When WMo2B6 in R-3m is calculated with r2SCAN, the a-axis lattice constant is 5.270 angstrom, the lattice parameter c is 9.852 angstrom, the mass density is 9.262 g/cc and the average nearest-neighbor distance ⟨d_NN⟩ is 1.924 angstrom.

We ran PBEsol on ordered Ga0.5Al0.5BP2 in Pm and found that its v_L (polycrystal) is 8.104 km/s, its aggregate shear-wave velocity V_S is 4.860 km/s and its Debye temperature (elastic) is 639.0 K.

When Hf3CuN4 in Pm-3m is calculated with HSE12s, the Poisson's ratio from the Hill-averaged bulk and shear moduli is 0.261, the v_L (polycrystal) is 6.254 km/s, the aggregate shear-wave velocity V_S is 3.559 km/s and the Debye temperature (elastic) is 526.6 K.

Measurements on unstrained CdSe (hexagonal, P63mc) find a band gap of 1.75 eV (293 K). We ran mBJ on hexagonal cadmium selenide (+1% biaxial strain in the (10-10) plane, other dimensions held) and found that its computed minimum direct energy gap is 1.903 eV.

We ran GAM on GaInZn3O6 in R3m and found that its volume is 12.6 Å^3/atom.

When ordered BaZr0.5Ti0.5S3 in Fm-3m is calculated with r2SCAN (remark: doubtful: the gap is so narrow that the bands may be inverted), the hole conductivity effective mass (directional harmonic mean) is 0.585 m_0.

We ran r2SCAN+D3(BJ) on TaNbSSe3 in P3m1 and found that its E_form is -1.04 eV/atom.

We ran PET-MAD-S 1.6 (machine-learned potential) on Ba2Zn2SiGe in P-6m2 (remark: without LO-TO splitting) and found that its highest optical phonon frequency at Γ is 245 cm⁻¹.

Experimentally, SnCdK2S4 (monoclinic) at ambient pressure has a band gap of 2.2 eV. When SnCdK2S4 in I-42m (at 3 GPa) is calculated with HSE06, the computed band gap is 3.35 eV.

Measurements on KNbO3 (perovskite, Amm2) find a static permittivity of 700 (298 K). We ran PBEsol on rhombohedral perovskite potassium niobate and found that its static k value is 44.5.

When ordered MgGe2TeS0.5Se1.5 in Cm is calculated with PBEsol, the bulk modulus B_0 is 45 GPa.

When CGe2Pb4Si in I-42m is calculated with HSE06, the volume is 27.4 Å^3/atom.